Q: What does DFT-PBE give for the (001) surface of monoclinic IrPtSi₂ (P2₁/m) (12.2 Å thick film)?
A: The ⟨d_NN⟩ is 2.409 Å, the film thickness measured between the outermost atomic centers is 10.75 Å and the minimum nearest-neighbour distance is 2.391 Å.

Task: estimate the DFT-PBEsol result for the (101̄0) surface of trigonal Ga₃AlIn₂N₆ (P31m) (9.9 Å thick film).
Answer: ⟨d_NN⟩ 1.928 Å, film thickness measured between the outermost atomic centers 8.151 Å and minimum nearest-neighbour distance 1.844 Å

Task: estimate the DFT-r2SCAN result for the (110) surface of α-copper indium diselenide (8.1 Å thick film).
Answer: ⟨d_NN⟩ 2.417 Å, film thickness measured between the outermost atomic centers 6.687 Å and minimum nearest-neighbour distance 2.321 Å

Task: estimate the DFT (LDA) result for the (100) surface of tetragonal Pb₄SnSe₅ (I4/mmm) (6.4 Å thick film).
Answer: ⟨d_NN⟩ 2.827 Å, film thickness measured between the outermost atomic centers 4.165 Å and minimum nearest-neighbour distance 2.719 Å

Task: estimate the DFT (LDA) result for the (001) surface of Fe (Im-3m) (13.8 Å film).
Answer: ⟨d_NN⟩ 2.357 Å, film thickness measured between the outermost atomic centers 12.23 Å and minimum nearest-neighbour distance 2.340 Å

Task: estimate the DFT-PBE result for the (100) surface of orthorhombic nickel germanide (8.1 Å thick film).
Answer: ⟨d_NN⟩ 2.381 Å, film thickness measured between the outermost atomic centers 7.337 Å and minimum nearest-neighbour distance 2.339 Å

Q: What does DFT-PBEsol give for the (100) surface of monoclinic Sc₄AlN₅ (C2/m) (9.0 Å thick film)?
A: The ⟨d_NN⟩ is 2.038 Å, the film thickness measured between the outermost atomic centers is 7.695 Å and the minimum nearest-neighbour distance is 1.877 Å.

Task: estimate the DFT-PBEsol result for the (001) surface of anosovite-type tantalum(V) nitride (10.2 Å thick film).
Answer: ⟨d_NN⟩ 1.949 Å, film thickness measured between the outermost atomic centers 9.016 Å and minimum nearest-neighbour distance 1.841 Å

Q: What does DFT-PBE give for the (110) surface of gallium antimonide-I (17.6 Å thick film)?
A: The ⟨d_NN⟩ is 2.680 Å, the film thickness measured between the outermost atomic centers is 15.91 Å and the minimum nearest-neighbour distance is 2.660 Å.

Task: estimate the DFT-PBE result for the (100) surface of tetragonal SnO₂ (tin dioxide) (P4₂/nmc) (14.4 Å thick film).
Answer: ⟨d_NN⟩ 2.074 Å, film thickness measured between the outermost atomic centers 13.01 Å and minimum nearest-neighbour distance 2.048 Å

Task: estimate the DFT (LDA) result for the (112̄0) surface of trigonal AlYO₃ (P3m1) (5.0 Å thick film).
Answer: ⟨d_NN⟩ 1.831 Å, film thickness measured between the outermost atomic centers 5.196 Å and minimum nearest-neighbour distance 1.686 Å

Q: What does DFT-PBEsol give for the (100) surface of orthorhombic PdNiSi₂ (Pmn2₁) (8.5 Å thick film)?
A: The ⟨d_NN⟩ is 2.293 Å, the film thickness measured between the outermost atomic centers is 6.701 Å and the minimum nearest-neighbour distance is 2.210 Å.

Task: estimate the DFT-PBE result for the (100) surface of monoclinic Ru₂GaP (P2₁) (4.8 Å thick film).
Answer: ⟨d_NN⟩ 2.363 Å, film thickness measured between the outermost atomic centers 3.207 Å and minimum nearest-neighbour distance 2.228 Å

Task: estimate the DFT-PBEsol result for the (100) surface of orthorhombic InGa₂N₃ (Cmc2₁) (9.9 Å thick film).
Answer: ⟨d_NN⟩ 1.932 Å, film thickness measured between the outermost atomic centers 8.510 Å and minimum nearest-neighbour distance 1.834 Å

Task: estimate the DFT-PBE result for the (100) surface of orthorhombic ScVSi₂ (Pmn2₁) (5.4 Å thick film).
Answer: ⟨d_NN⟩ 2.493 Å, film thickness measured between the outermost atomic centers 4.029 Å and minimum nearest-neighbour distance 2.383 Å

Task: estimate the DFT-PBEsol result for a free-standing 2D crystal of Y₄C₄I₃Br.
Answer: ⟨d_NN⟩ 2.220 Å, distance between the outermost atomic planes 6.976 Å, length of lattice vector a 3.809 Å, unit cell dimension b 7.098 Å, average nearest-neighbor distance around I (CN = 3) 3.102 Å and average nearest-neighbor distance around Br (CN = 3) 2.916 Å